rhombohedral Ge3Si in R3m, No. 160 (+2% isotropic strain within the (0001) plane) was studied in GFN1-xTB (tight binding), where its average volume per atom equals 24 Å³ per atom.

Within r²SCAN, monoclinic Sn2HfGeN4 in Cm, No. 8 (under uniaxial strain of +2% in the [010] direction) is found to have a maximum first-shell bond length around germanium of 1.905 Å and a mean lateral strain ε_lat of -0.319 %.

Within PBEsol, monoclinic AgCuAl2S2Te2 in C2, No. 5 is found to have an average electron effective mass of 0.17 m_e.

hexagonal CaZn2Ga3 in P6/mmm, No. 191 was studied in HSE06, where its bulk elastic modulus equals 55 GPa.

cubic ZnPtSb in F-43m, No. 216 was studied in LDA, where its heat of formation equals -0.3 eV per atom.

Within rVV10, In2N in R-3m (remark: without LO-TO splitting) is found to have a top zone-centre optical mode of 217 cm^-1.

trigonal CaNi2AgZn2 in P-3m1, No. 164 was studied in HSE03, where its calculated band-gap energy equals 0.0 eV.

monoclinic AgSbS in C2/m, No. 12 (at 4.5 GPa) was studied in HSEsol, where its average volume per atom equals 21 Å³ per atom.

rhombohedral ScGa2Al2N5 in R3m, No. 160 (+1% biaxial strain parallel to (0001), zero out-of-plane strain) was studied in HSE12, where its calculated band-gap energy equals 4.1 eV.

hexagonal BaAuSn in P6_3/mmc, No. 194 (+1.5% isotropic strain within the (11-20) plane) was studied in PBEsol+D3(BJ), where its calculated band-gap energy equals 0.0 eV.

Within N12, orthorhombic PbCd2Se3 in Imm2, No. 44 (in the PbCd2S3 lattice) is found to have an average ε∞ of 7.444 and an orientationally averaged refractive index in the long-wavelength limit of 2.728.

orthorhombic BaAl2Te4 in Cccm, No. 66 was studied in PET-MAD-S 1.6+D3(BJ) (machine-learned potential), where its bulk elastic modulus equals 25 GPa.

trigonal CuScSe2 in P3m1, No. 156 was studied in LDA (remark: doubtful: it relaxed to a cell whose proportions differ from the given one's by over 8%), where its average volume per atom equals 22 Å³ per atom.

Within r²SCAN, cubic LuNbO4 in F-43m, No. 216 (remark: doubtful) is found to have a direction-averaged hole mass mh (harmonic mean) of 2.016 m_e.

Within r²SCAN, triclinic Cu2CdGeSeS3 in P1, No. 1 is found to have a direction-averaged hole mass mh (harmonic mean) of 0.333 m_e, a largest normal-mode wavenumber at the simulation cell's Brillouin-zone center of 346.8 cm^-1 and a Cu2CdGeSe4–Cu2CdGeS4 mixing energy (I-4 endmembers as reference) of 3.613 meV/atom.

Within PBEsol, tetragonal CdZnSn2As4 in I-4, No. 82 (at 4.5 GPa) (remark: without LO-TO splitting) is found to have a top zone-centre optical mode of 255 cm^-1.

rhombohedral In3Al2P3Sb2 in R3m, No. 160 (+2.25% [11-20]/[0001] shear strain) was studied in HSE06, where its calculated min. direct gap equals 0.230 eV, its strain energy equals 1.255 meV/atom and its σ_shear equals 0.660 GPa.

orthorhombic Ti5W3 in Cmmm, No. 65 was studied in rSCAN, where its calculated band-gap energy equals 0.0 eV.

monoclinic YSAt in P2_1/m, No. 11 was studied in HSE06, where its calculated band-gap energy equals 3.4 eV.

orthorhombic LaYCo2Ge2Si4 in Amm2, No. 38 was studied in HSE06, where its heat of formation equals -0.6 eV per atom.

Within MACE-MPA-0 (machine-learned potential), monoclinic Ca2FeCo3Si2P2 in C2, No. 5 is found to have a bulk elastic modulus of 95 GPa.

tetragonal MnCo2Al3 in P4/mmm, No. 123 was studied in SOGGA (remark: without LO-TO splitting), where its top zone-centre optical mode equals 417 cm^-1.

Within HSE06, tetragonal CoNi2Cd3 in P4/mmm, No. 123 (in the CoNi2Ga3 lattice) is found to have a lowest zone-center optical phonon frequency (negative if imaginary) of 135.3 cm^-1.

Within r²SCAN+D3(BJ), Ga4TeS3 in P3m1 (-2.25% biaxial strain in the (0001) plane) is found to have a lowest zone-center optical phonon frequency (negative if imaginary) of 20.18 cm^-1.